First-principles data

TiIrO4 (Cmmm) (-2% uniaxial strain along [001]) was studied in TPSS, where its average DOS within approximately ±0.2 eV of the Fermi level equals 0.363 states/eV per atom.